formula; space group; functional; hyperbolic bandwidth [eV]; mean imaginary part of the interband dielectric function from 800 to 2500 nm
Ba3Ni4Ge4; Immm, #71; r2SCAN; 0.00; 32
TiVMo2; P4/mmm, #123; r2SCAN; 0.00; 37